β-phase ZrF4(100), reaction Zr* + F* + Sn(acac)2(g) → Zr(acac)* + SnF(acac)(g) at a top Zr atom (originally bonded to 6 F), 1.54 nm² cell; ωB97M-V//r2SCAN+rVV10 (remark: not checked against measurements); reaction energy of the ligand's uptake: -1.33 eV
hydroxylated m-HfO2(-111) slab with 2.3 singly coordinated and 2.3 bridge-bonded OH groups per nm² of surface, C atom (in C8H11O2Si; bonded to 3 H and O; one of 2 alike) of the adsorbed product of the step O-H* + SiPh(OMe)3 → O-SiPh(OMe)2* + MeOH, coverage 0.76 per nm²; HSE06 ΔSCF on r2SCAN+rVV10 geometries (remark: its lab check passed, but had no case like this; the product may have lower forms); core-level C 1s binding energy (from the vacuum level of the adsorbate-free surface, calibrated to one measured line): 291.04 eV
Hf in place of one Ti atom 1.3 Å below the Al-terminated Al3Ti(110) surface; rev-vdW-DF2 (remark: this method missed its lab check on pure metals); substitution energy (Hf taken from solid Hf, Ti returned to solid Ti): 0.11 eV
clean NiSi(010) (Pnma setting, b the shortest axis), Cl atom (bonded to Si of the surface) of reacted GaCl3 (split into Cl2Ga (on Ni and Si) and Cl (on Si)), coverage 0.89 per nm²; RPBE ΔSCF on r2SCAN+rVV10 geometries (remark: its lab check passed, but had no case like this; the thin slab distorts; the surface is metastable, as it has a lower form; other products may be lower); core-level Cl 2p3/2 binding energy (from the Fermi level, calibrated to one measured line): 198.48 eV